First-principles data

Compound, Space group, measured, Functional, Result
rocksalt lithium chloride, -, "zone-centre LO phonon = 398 cm⁻¹ (derived from TO frequency and measured dielectric constants, Lyddane-Sachs-Teller relation)", HSEsol, highest phonon at Γ with LO-TO splitting 408 cm⁻¹; LO phonon at Γ 408 cm⁻¹
zincblende indium phosphide, -, zone-centre LO phonon = 345 cm⁻¹ (bulk reference value), r2SCAN+D4, highest phonon at Γ with LO-TO splitting 342 cm⁻¹; LO phonon at Γ 342 cm⁻¹
B2 cesium iodide, -, "zone-centre LO phonon = 85 cm⁻¹ (CsCl type, infrared reflectivity oscillator fit)", HSEsol, highest phonon at Γ with LO-TO splitting 86.3 cm⁻¹; LO phonon at Γ 86.3 cm⁻¹
SbSeI (antimony selenoiodide), "Pnma, No. 62", -, DFT (LDA), highest phonon at Γ with LO-TO splitting 211 cm⁻¹
diamond cubic silicon, "Fd-3m, No. 227", "zone-centre LO phonon = 520 cm⁻¹ (diamond, degenerate with TO, Raman)", PBE0, highest phonon at Γ with LO-TO splitting 531 cm⁻¹
chalcopyrite silver gallium sulfide, -, -, hybrid DFT (HSE06), highest phonon at Γ with LO-TO splitting 394 cm⁻¹
tetragonal sodium thiophosphate, -, -, "r2SCAN, harmonic", highest phonon at Γ with LO-TO splitting 562 cm⁻¹
B1 rubidium bromide, -, zone-centre LO phonon = 127 cm⁻¹ (infrared reflectivity oscillator fit), BLYP, highest phonon at Γ with LO-TO splitting 111 cm⁻¹; LO phonon at Γ 111 cm⁻¹